Calculated properties

LaRuSi2 [P21/m], Au substituting for Ru, 1 in 8 by DFT-PBEsol -> density of states within about 0.4 eV of the Fermi level 0.419 states/eV per atom
BrCl [Cmcm], Cl_{Br}⁰ center, supercell size: 32 atoms, chemical potential limit: Br-rich by r²SCAN+D3(BJ) -> formation energy 0.83 eV